Formula; System; Functional; Remark; Change on doping in the vacuum-level step (polarization's positive face minus polarization's negative face) [eV]
freestanding (001)-oriented Hf0.5Zr0.5O2 thin film 6 cation layers thick, cut from the ferroelectric orthorhombic Pca2_1 phase; polar axis c, Hf and Zr in alternate planes, 1×2 cell, with 2 × (OH⁻ added on the positive face and H⁺ added on the negative face), doped with 2 Gd for Hf and 1 O vacancy per 53 Å² cell, dopants in the outermost cation layer at the polarization's negative face; PBEsol on r²SCAN+rVV10 geometries; "not checked against measurements; sensitive to the arrangement of H"; -0.43
freestanding (001)-oriented Hf0.5Zr0.5O2 thin film 6 cation layers thick, cut from the ferroelectric orthorhombic Pca2_1 phase; polar axis c, Hf and Zr in alternate planes, 1×2 cell, with 2 × (OH⁻ added on the positive face and H⁺ added on the negative face), doped with 2 La for Hf and 1 O vacancy per 53 Å² cell, dopants in the outermost cation layer at the polarization's negative face; PBEsol on r²SCAN+rVV10 geometries; "not checked against measurements; sensitive to the arrangement of H"; 0.34